Calculations on a P dopant on a N site (P_N) (site 1 of 3) in a sheet of CuB2C8N8 (1 out of 8) with optPBE-vdW (remark: doubtful) yield an electron affinity (EA) of 6.17 eV. With r2SCAN, we obtain for a neutral S vacancy defect (Vac_S) (site 3 of 6) in NaYP2S6 [P-1] (relative to the pure elements, supercell of 40 atoms) an E_form of 1.47 eV. Calculations on the (100) surface of Cs2PdH4 [P42/mnm] (12.2 Å film) with PBEsol yield a surface energy σ of 0.17 J/m2. With HSE12s, we obtain for a neutral Pd-on-Pt antisite in Ca2PtPd3Al4 [P-4m2] (40-atom cell) a D(E) averaged from about 0.4 eV below to about 0.4 eV above E_F of 0.388 states/eV per atom. With r2SCAN, we obtain for the RbLiCl2(100) surface [Cmcm] (t_film = 6.1 Å) a calculated E_g^dir of 5.238 eV. Calculations on CoNiPt2 [P4/mmm] with LDA yield a magnetic moment per atom of 0.84 μ_B/atom. Calculations on neutral antisite Mg on the Hf sublattice (Mg_Hf) (site 1 of 2) in MgHf4S8 [C2/m] (simulation box of 26 atoms) with r2SCAN yield an average nearest-neighbor outward relaxation at the defect site of 0.014 Å and a maximum change in position of a host atom of 0.091 Å. With r2SCAN, we obtain for a film with its surfaces parallel to the (10-10) planes of V6Au (film thickness ~10 Å, {541}-oriented with respect to the parent cubic axes, Mn in place of the outermost V) a D(E) averaged from about 0.2 eV below to about 0.2 eV above E_F of 1.066 states/eV per atom. Calculations on Rh5Cu [P4/mmm] with r2SCAN+SOC (remark: doubtful: it includes the strain energy of another functional's geometry) yield a heat of formation of 0.04 eV/atom. With B3LYP, we obtain for a neutral P vacancy defect (Vac_P) in InAlPAs [I212121] (simulation box of 32 atoms) a calculated ε(lowest unoccupied) − ε(highest occupied) of 0.000 eV. With OFR2, we obtain for Bi substituting for Cd (site 1 of 2) in Cd4SnSe5 [C2/m] (1 in 12) a D(E) averaged from about 0.4 eV below to about 0.4 eV above E_F of 0.096 states/eV per atom. Calculations on Ag3PSe4 [Pmn21] with GW (G₀W₀@r2SCAN) yield a calculated bandgap of 1.38 eV.